GaZrSe [P4/nmm, no. 129]
functional: HISS
calculated electronic band gap: 0.00 eV

Pt₆TaMg [Cmmm, no. 65]
functional: HSE06
calculated electronic band gap: 0.00 eV

ScLi₂O₆I [R3̄, no. 148], pressure: 8 GPa
functional: LMBJ
calculated electronic band gap: 4.61 eV

TiZr₂HfO₈ [Pm, no. 6], pressure: 1.5 GPa
functional: WC
calculated electronic band gap: 3.44 eV